DFT results

Formula & Space group & Theory & Remark & Lattice constant c [Å] \\
\hline
ordered HgS₀.₂₅Se₀.₇₅ & P3m1 & r²SCAN & doubtful & 14.19 \\